Computed values

Within r²SCAN ΔSCF on r²SCAN+rVV10 geometries, a surface Al atom (bonded to 3 O, and to C of the adsorbate; 0.3 Å above the adsorbate-free surface's top heavy atom) beside the adsorbed product of the step CCTBA → CO* + C11H10Co2O5* (CCTBA dissociates at its Co-C bond) on clean α-Al2O3(0001) slab (coverage 0.73 per nm²) (remark: its lab check passed, but had no case like this; its calibration, in a metal, may not carry over; the product may have lower forms) is found to have an Al 2p3/2 binding energy (referenced to the vacuum level of the adsorbate-free surface, calibrated to one measured line) of 78.67 eV.